Calculated properties

thermal atomic layer deposition of Mo₅Si₃ from MoCl₄ followed by SiH₃CH₃ on the Si-terminated Mo₅Si₃(110) surface, doses: 10 Pa for 2 s then 100 Pa for 10 s, with 5 s purges by a mean-field microkinetic model on rev-vdW-DF2 (worse than guessing on published processes) (remark: this model missed its lab check; some by-products' volatility is assumed; saturation is unsure, as dense layers rebuild the surface; no growth of Mo5Si3, with solid C favoured; that may be false, as this functional puts deposition too far uphill) → net Mo atom uptake per ALD cycle at 100 °C 0.00 atoms/nm², net Si atom uptake per ALD cycle at 100 °C 0.00 atoms/nm², net Mo atom uptake per ALD cycle at 300 °C 0.00 atoms/nm², net Si atom uptake per ALD cycle at 300 °C 0.00 atoms/nm², net Mo atom uptake per ALD cycle at 400 °C 0.00 atoms/nm², net Si atom uptake per ALD cycle at 400 °C 0.00 atoms/nm²
thermal ALD of MoSi₂ with MoCl₅ precursor followed by SiH₃N(CH₃)₂ co-reactant on MoSi₂(101̄1) (hexagonal phase, Si termination), doses: 10 Pa for 2 s then 100 Pa for 10 s, with 5 s purges by a mean-field microkinetic model on rev-vdW-DF2 (worse than guessing on published processes) (remark: this model missed its lab check; some by-products' volatility is assumed; saturation is unsure, as dense layers rebuild the surface; etching, with solid C favoured; that may be false, as this functional puts deposition too far uphill; the amount may depend on the film's assumed reach) → net Mo atom uptake per ALD cycle at 400 °C -3.2 atoms/nm², net Si atom uptake per ALD cycle at 400 °C -6.4 atoms/nm²
three-reactant thermal ALD of molybdenum on the Mo(321) facet, with a Mo(CO)₆ dose, then an O₃ dose, then a H₂ dose, doses: 10 Pa for 2 s then 100 Pa for 10 s then 100 Pa for 10 s, with 5 s purges by a mean-field microkinetic model on RPBE//rev-vdW-DF2 (worse than guessing on published processes) (remark: this model missed its lab check; every site acts as a step edge in the model; the model has no sink for the precursor's carbon, so any that stays limits growth; saturation is unsure, as dense layers rebuild the surface; unlimited, CVD-like growth from an endless supply of gas, with solid Mo2C favoured) → net Mo atom uptake per ALD cycle at 400 °C 28000 atoms/nm²
Mo(CO)₆/H₂/NH₃ thermal ALD of Mo₂N on Mo/N-terminated β-Mo₂N(001), doses: 10 Pa for 2 s then 100 Pa for 10 s then 100 Pa for 10 s, with 5 s purges by a mean-field microkinetic model on r2SCAN+rVV10//rev-vdW-DF2 (worse than guessing on published processes) (remark: this model missed its lab check; the model lacks some of a nitride's states, so a lack of growth may be false; growth from the precursor alone may be false; the model has no sink for the precursor's carbon, so any that stays limits growth; saturation is unsure, as dense layers rebuild the surface; unlimited, CVD-like growth from an endless supply of gas, off the film's composition, with solid C favoured; the amount may depend on the film's assumed reach) → net Mo atom uptake per ALD cycle at 300 °C 32 atoms/nm², net N atom uptake per ALD cycle at 300 °C 32 atoms/nm², net Mo atom uptake per ALD cycle at 400 °C 5900 atoms/nm², net N atom uptake per ALD cycle at 400 °C 5900 atoms/nm²